First-principles data

According to hybrid DFT (HSE06), BeZnTe2(010) surface (Cm, No. 8) (4.1-Å-thick slab) has an electron affinity of 2.6 eV.